Calculated properties

C15H13NO4 (#2) was studied in r2SCAN+rVV10, where its average Bader volume of C equals 10.0 Å^3, its average Bader volume of H equals 4.7 Å^3, its average Bader volume of O equals 16.5 Å^3 and its average Bader volume of N equals 14.3 Å^3. MnGeO3 (#51) was studied in r2SCAN+U, where its average Bader volume of Mn equals 10.5 Å^3, its average Bader volume of Ge equals 6.3 Å^3 and its average Bader volume of O equals 11.5 Å^3.